Calculated properties

Compound & Theory & Remark & Result \\
\hline
gas-phase protolysis YCp3 + CH3OH → Y(CH3O)Cp2 + CpH & r2SCAN-D4//ωB97X-D3(BJ) & the same calculation in ωB97M-V missed its lab check on transition metals' reaction enthalpies & reaction enthalpy at 298 K 8.7 kJ/mol \\
the gas-phase protolysis AlH(CH3)2 + CH3SH → Al(CH3S)(CH3)2 + H2 & ωB97M-V//ωB97X-D3(BJ) & - & reaction enthalpy at 298 K -97.9 kJ/mol; Gibbs energy of reaction at 100 °C and 1 bar -81.7 kJ/mol; Gibbs energy of reaction at 200 °C and 1 bar -77.2 kJ/mol; Gibbs energy of reaction at 300 °C and 1 bar -73.0 kJ/mol; Gibbs energy of reaction at 400 °C and 1 bar -68.8 kJ/mol \\
the gas-phase ligand exchange NbBr5 + Al(N(CH3)2)3 → Nb(N(CH3)2)Br4 + Al(N(CH3)2)2Br & ωB97M-V//ωB97X-D3(BJ) & not checked against measurements & reaction enthalpy at 298 K -95.2 kJ/mol; Gibbs energy of reaction at 100 °C and 1 bar -106.6 kJ/mol; Gibbs energy of reaction at 200 °C and 1 bar -109.4 kJ/mol; Gibbs energy of reaction at 300 °C and 1 bar -112.2 kJ/mol; Gibbs energy of reaction at 400 °C and 1 bar -115.0 kJ/mol \\
gas-phase abstraction Ti(N(CH3)2)2Cl2 + NH2 → Ti(CH3NCH2)(N(CH3)2)Cl2 + NH3 & ωB97M-V//ωB97X-D3(BJ) & this method missed its lab check on transition metals' reaction enthalpies & reaction enthalpy at 298 K -141.0 kJ/mol; Gibbs energy of reaction at 100 °C and 1 bar -143.1 kJ/mol; Gibbs energy of reaction at 200 °C and 1 bar -143.0 kJ/mol; Gibbs energy of reaction at 300 °C and 1 bar -142.8 kJ/mol; Gibbs energy of reaction at 400 °C and 1 bar -142.5 kJ/mol \\
gas-phase ligand-exchange reaction ScBr$_{3}$ + Al(C$_{2}$H$_{5}$)$_{3}$ → Sc(C$_{2}$H$_{5}$)Br$_{2}$ + Al(C$_{2}$H$_{5}$)$_{2}$Br & CCSD(T)//ωB97X-D3(BJ) & not checked against measurements & reaction enthalpy at 298 K 19.2 kJ/mol \\
the gas-phase silylation SiBr4 + SiH2Cl2 → SiHCl2SiBr3 + HBr & PBE0-D3(BJ)//ωB97X-D3(BJ) & not checked against measurements & reaction enthalpy at 298 K 66.7 kJ/mol \\